First-principles data

Q: What does MS1 give for a neutral Zr vacancy (V_Zr) in ZrNb2MoN4 (P3m1) (32-site supercell, all Δμ = 0 relative to the elemental phases) (remark: doubtful: it includes the strain energy of another functional's geometry)?
A: The defect formation enthalpy ΔHf is 0.64 eV.